At the ωB97M-V//ωB97X-D3(BJ) level, the ionizing electron–Os(OH)<sub>3</sub> collision in the gas phase that yields the Os(OH)<sub>2</sub> cation, a neutral OH fragment and 2 free electrons (remark: not checked against measurements; includes a large, rough spin-orbit shift; a ground state's spin is unsure) shows a thermochemical threshold energy at 0 K of 11.51 eV. According to r²SCAN+rVV10, the reaction Si-O + H2O → Si-OH + H-O of one molecule with one Si-O bond in a-SiO<sub>2</sub> (normal density, bond-switching model) (lowest among the bonds of this kind examined) (remark: this method missed its lab check on reaction energies; the glass is a bond-switching model) has a reaction energy (from the free gas and the empty glass, negative if favourable) of -0.96 eV. At the ωB97M-V//PBE0-D3(BJ) level, the gas-phase reaction Si(OMe)4 + H2O → Si(OH)(OMe)3 + MeOH (remark: not checked against measurements; the barrier from the reactants' complex may be much higher) shows an activation enthalpy at 298 K (one step, from separated reactants) of 86.7 kJ/mol, a Gibbs energy of activation at 298 K and 1 bar (one step, from separated reactants) of 137 kJ/mol, a Gibbs energy of activation at 500 K and 1 bar (one step, from separated reactants) of 170 kJ/mol and a Gibbs energy of activation at 700 K and 1 bar (one step, from separated reactants) of 201 kJ/mol. According to DFT-r2SCAN, interstitial O at the asymmetric 31° grain boundary (-5 -3 4)/(-3 2 1) in θ-CuAl2 (site ranked 80 of 88 from the most stable by a learned potential, 0.91 solute atoms per nm²) has a shortest O-Al distance of 1.83 Å and a Voronoi volume of the O solute of 9.6 Å³. At the r²SCAN+rVV10 level, single Mn atom on unsupported 1H-phase MoSe<sub>2</sub> monolayer with a pore left by removing one Mo and its full shell of six Se (saddle-point geometry for through-sheet diffusion) shows a distance from the sheet's mid-plane of 0.21 Å, a Bader charge of Mn of 0.60 e, a Hirshfeld moment of Mn of 4.53 μB, a net spin moment of 3 μB, a shortest Mn-Mo distance of 3.00 Å and a deformation energy of the sheet of 1.02 eV. At the PBEsol on HSE06 geometries level, an O vacancy (charge +2; 3.0 Å into the amorphous SiO2 from the interface; nearest its centre are O at 2.5 Å, O at 2.6 Å and Si at 2.7 Å) in a stack of amorphous SiO2 on amorphous InGaZnO4 (remark: atoms' shifts narrowly missed their lab check; one small model of the interface; includes a wider rearrangement of the stack; atoms move off their sites) shows an initial-state Si 2p binding-energy shift caused by the defect (one atom 3.0 Å from the defect's centre) of 1.54 eV, an initial-state O 1s binding-energy shift caused by the defect (one atom 3.1 Å from the defect's centre, the lower in value of 2 sorts there) of 0.33 eV, an initial-state O 1s binding-energy shift caused by the defect (one atom 3.1 Å from the defect's centre, the higher in value of 2 sorts there) of 0.53 eV, an initial-state Si 2p binding-energy shift caused by the defect (one atom 3.2 Å from the defect's centre) of 0.89 eV, an initial-state O 1s binding-energy shift caused by the defect (one atom 3.2 Å from the defect's centre, the lower in value of 2 sorts there) of 0.52 eV and an initial-state O 1s binding-energy shift caused by the defect (one atom 3.2 Å from the defect's centre, the higher in value of 2 sorts there) of 1.14 eV. According to ωB97M-V//ωB97X-D3(BJ), the gas-phase dissociative ionization e⁻ + Ga(OMe) → Ga + OCH3⁺ (rearranged) + 2 e⁻ (remark: not checked against measurements) has a thermochemical threshold energy at 0 K of 11.19 eV. According to LC-ωPBE-D3(BJ)/SMD//B3LYP-D4 with no outer waters and a literature proton hydration energy, the conversion of aqueous [Pb(H<sub>2</sub>O)<sub>6</sub>]²⁺ to [Pb(OH)(H<sub>2</sub>O)<sub>4</sub>]⁺ and H⁺ accompanied by loss of one H<sub>2</sub>O (remark: the same calculation in ωB97M-V/SMD missed its lab check; the method's mean absolute error on like measurements is 4.1 log units) has a pKa at 25 °C of 7.3. According to r²SCAN+rVV10, a surface Ge atom (bonded to 3 Ge, and to Si of the adsorbate; 0.3 Å below the adsorbate-free surface's top heavy atom) beside the adsorbed product of the step SiMe3(NMe2) → SiMe3* + NMe2* on p(2×2) asymmetric-dimer reconstruction of clean Ge(100) (surface coverage 0.78 nm⁻²) (remark: the product may have lower forms) has a shortest bond length Ge-Ge of 2.46 Å, a longest bond length Ge-Ge of 2.51 Å and a bond length Ge-Si (to the adsorbate) of 2.39 Å. At the DFT-HSE06 level, a Si dangling bond (backed by three Si, a centre of the Pb family) near the interface of SiO2 on Si(001) (model 3) (0.9 Å into the Si from interface 1) (remark: one site in one model) shows a net spin moment (charge state -1) of 0.00 μB, a length of the Si atom's shortest bond, to Si (charge state -1) of 2.311 Å and an intrinsic atomic orbital (IAO) charge of the Si atom (charge state -1) of -0.32 e. According to r²SCAN + dilute-defect thermodynamics, interstitial Si in Ni2Si [Pnma] (Si-Si dumbbell on Si's site, oriented about ⟨201⟩) (remark: not checked against measurements) has an effective (Arrhenius) formation energy at 300 °C (stoichiometric crystal) of 4.82 eV, an effective (Arrhenius) formation energy at 300 °C (0.2 at.% excess Ni) of 5.40 eV and an effective (Arrhenius) formation energy at 300 °C (0.2 at.% excess Si) of 3.08 eV. At the RPBE on rescaled r²SCAN geometries level, interstitial C in AuAl2 [Fm-3m] (under 1 bar each of CH4 and H2, if no compound forms) (remark: not checked against measurements) shows a log10 of the solubility in C atoms per host atom (100 °C) of -50.5, a log10 of the solubility in C atoms per host atom (400 °C) of -25.5 and a log10 of the solubility in C atoms per host atom (800 °C) of -13.7. According to r²SCAN+rVV10, the reaction NH3(g) + CH3* → NH2* + CH4(g) (exchange with a surface group; the molecule's H atom bonds to the surface group's C atom, and the rest of the molecule stays on the surface) at a surface Ga atom on otherwise H-covered GaN(0001), with one Al atom in the nearest like top site that isn't bonded to the site (H on three top atoms in four, a neighbouring Ga bears H, 1.05 nm² cell) (remark: not checked against measurements; includes a rearrangement after desorption) has a desorption energy of the gaseous product of -0.14 eV. At the r²SCAN ΔSCF on r²SCAN+rVV10 geometries level, a surface Si atom (bonded to 3 Si, and to S of the adsorbate; 0.4 Å below the adsorbate-free surface's top heavy atom) beside intact adsorbed COS on p(2×2) asymmetric-dimer reconstruction of clean Si(100) (surface coverage 0.85 nm⁻²) (remark: its lab check passed, but had no case like this; partly dissociated, with a bond stretched by over 18%) shows a core-level Si 2p3/2 binding energy (from the vacuum level of the adsorbate-free surface, calibrated to one measured line) of 104.45 eV, a core-level Si 2p3/2 binding-energy shift (relative to the substrate's own line) of 0.21 eV, an initial-state part of the Si 2p3/2 shift (relative to the substrate's own line) of 0.06 eV and a final-state (screening) part of the Si 2p3/2 shift (relative to the substrate's own line) of 0.15 eV. At the LAK on r²SCAN geometries level, an O atom (bonded to 2 In and 2 Ga at 1.83 to 2.46 Å) in amorphous InGaZnO4 of low density (5.53 g/cm³) (defect-free, quenched sample 2) (remark: such values missed their lab check; a learned potential made the glass) shows a quadrupole coupling C_Q of ¹⁷O of 3.41 MHz. According to HSE06-D3(BJ)//r²SCAN+rVV10, the reaction Si-H* + MoOCl4 → Si-Cl* + MoHOCl3 on 4H-SiC(0001), with one H on each top Si atom (0.98 nm² cell) (remark: r2SCAN+rVV10 missed its lab check on barriers; on the hexagonally stacked one of this polytype's two terraces) has a transition-state energy (relative to the separated reactants) of 1.15 eV. According to vdW-DF2, EtSH adsorbed on bare Mo(110) (coverage 0.89 per nm², intact) (remark: at best metastable, as a reacted form is lower in r2SCAN+rVV10) has a shortest bond from adsorbate S to surface Mo of 2.54 Å. At the DFT-r2SCAN level, the hop of a single Ag impurity into an adjacent Ru vacancy in Ru [P6<sub>3</sub>/mmc] (jump vector (0.33, 0.67, 0.5) in fractional coordinates, jump length 2.64 Å) (remark: not checked against measurements) shows an energy barrier of 1.38 eV. At the r²SCAN+rVV10 on rescaled rev-vdW-DF2 geometries level, a substitutional Cl atom in the top layer of W(110) (off-site relaxation of Cl) (remark: the same calculation in rev-vdW-DF2 missed its lab check on pure metals) shows a substitution energy (Cl taken from gaseous HCl minus ½ H2, W returned to solid W) of -0.58 eV and a segregation energy (from the like site 4.4 Å deep, negative if this site is favored) of -5.96 eV. At the r²SCAN+rVV10 level, neighbouring C_B + V_N pair in unsupported monolayer h-BN (remark: not checked against measurements) shows a formation energy when neutral (from graphite, α-B and N2 gas) of 10.39 eV. At the DFT-HSE06 level, Sb<sub>La</sub> in rhombohedral AlLaO<sub>3</sub> [R-3c] (remark: a further charge may be stable) shows a highest stable charge of 2 e and a lowest stable charge of 0.00 e. At the r²SCAN+rVV10//rev-vdW-DF2 level, the elementary step Mo(NH)(PF<sub>3</sub>)<sub>2</sub>* → Mo(PF<sub>3</sub>)<sub>2</sub>* + NH* on the Mo/N termination of β-Mo<sub>2</sub>N(001) (remark: the same calculation in rev-vdW-DF2 missed its lab check) shows an activation barrier from the adsorbed reactant of 0.53 eV. According to ωB97M-V/SMD//B3LYP-D4, the first intermediate in the aqueous cleavage of the Ge-H bond of Ge(GeH3)F2-H (a cluster model of germanium) by HF2⁻ (3 further explicit waters, etchant at 1 mol/L, associative path; at this point: adduct) has a Ge-H Wiberg bond order (bond to the leaving group) of 0.91, an intrinsic atomic orbital charge on the central Ge of 1.14 e and an intrinsic atomic orbital charge on the leaving H of -0.11 e. At the r²SCAN-D4//ωB97X-D3(BJ) level, the product complex of the gas-phase protolysis RhCp(CO)2 + HI → RhI(CO)2 + CpH (singlet spin state) (remark: not checked against measurements) shows an enthalpy at 298 K relative to the separated reactants of -46.3 kJ/mol. At the r²SCAN+rVV10 level, a rearranged form of bare monoclinic HfO2(001), after adsorbing 2.8 HCl per nm² (1.05 nm² cell) (remark: from a provisional projection) shows a mean ICOHP of the intact back bonds to O before the modification (surface Hf bonded to 1 Cl of the added atoms) of -5.34 eV and a mean ICOHP of the intact back bonds to O after the modification (surface Hf bonded to 1 Cl of the added atoms) of -4.82 eV. According to PBE0-D3(BJ)//ωB97X-D3(BJ), the SnFCl<sub>2</sub> + Cl⁻ channel of DEA to gaseous SnFCl<sub>3</sub> (remark: not checked against measurements) has a thermochemical threshold energy at 0 K of -0.03 eV. At the r²SCAN+rVV10 on rescaled PBEsol geometries level, the (5 4 -1) free surface of Ta [Im-3m] (unreconstructed (110) vicinal) (remark: not checked against measurements; run without spin, though a magnetic state lies lower) shows a surface energy of 3.01 J/m². At the RPBE at r²SCAN's lattice level, N<sub>i</sub>–Hf<sub>Al</sub> in AlN (q = -2, point group Cs) shows a mean distance from N to 3 Al neighbours (for the defect's N, 72-site cell, one k-point) of 1.981 Å. According to PBEsol ΔSCF on r²SCAN geometries, a Hf atom (bonded to 6 O at 2.01 to 2.30 Å and 1 N at 2.26 Å; bonded to the added N; 2.7 Å into the monoclinic HfO2(010) from the electrode's outer plane) at interstitial N (1.7 Å into the monoclinic HfO2(010) from the electrode's outer plane) in a stack of m-HfO<sub>2</sub>(010) between two W(110) contacts (5.6 extra O/nm²) (remark: atoms' shifts narrowly missed their lab check; one small model of the interface; atoms move off their sites; without the defect, a final state screened by an electron from the metal, up to 1 eV under the poorly screened one; a final state screened by an electron from the metal, up to 1 eV under the poorly screened one; the frozen core made Hf's shifts 21% too large in test molecules) has a core-level Hf 4f binding-energy shift (relative to the same atom without the defect) of -0.20 eV, an initial-state part of the Hf 4f shift (relative to the same atom without the defect) of -0.34 eV and a final-state (screening) part of the Hf 4f shift (relative to the same atom without the defect) of 0.14 eV. At the PBE0-D3(BJ) level, gaseous ScCp2(OiPr) shows a dipole moment of 0.62 D, a HOMO energy of -6.13 eV, a theoretical HOMO-LUMO gap of 4.86 eV, a zero-point energy of 698.4 kJ/mol, a standard entropy at 298 K of 525 J/(mol K) and a harmonic wavenumber of the strongest infrared band of 802 cm-1. At the RPBE on r²SCAN+rVV10 geometries level, single Cu adatom on a free-standing pristine 1T-PtSe<sub>2</sub> monolayer (remark: the same calculation in r2SCAN+rVV10 missed its lab check) shows a binding energy (at its deepest site, against the free atom, positive if bound) of 1.23 eV and an energy relative to the free atom (at the transition state for passing through) of 0.18 eV. At the HSE06+D3(BJ)//r²SCAN+rVV10 level, a 2-atom Mn cluster on bare GaN(10-10) (lowest form found, unreacted with the surface) (remark: the same calculation in r2SCAN+rVV10 missed its lab check) shows a binding energy per atom against isolated adatoms (positive if bound) of -0.01 eV, an energy to detach one atom as an isolated adatom of -0.02 eV and a binding energy per atom against free atoms (positive if bound) of 2.23 eV.